First-principles data

crystal  space group  case  theory  result
ZnTi2Ge3(010) surface  Amm2, No. 38  9.1 Å thick layer  DFT (r2SCAN)  E_surf 1.93 J/m²
Cu3Pt3Co  R3m, No. 160  -  DFT (LDA)  DOS within ~0.2 eV of E_F 0.948 states/eV per atom; near-E_F spin polarization -26.94 %; largest local magnetic moment (spin contribution) 1.518 μB